HfScAg8 (space group P4/m) / r2SCAN+SOC / calculated band gap 0.00 eV
Cs2K2Cd4AsP3 (space group Cm), at 2 GPa / hybrid DFT (HSE06) / calculated band gap 1.03 eV
CsKZrF6 (space group P312), -3% equibiaxial strain in (10-10) / HSEsol / calculated band gap 8.92 eV
Ta3P5 (space group Cmcm) / DFT-PBEsol / calculated band gap 0.00 eV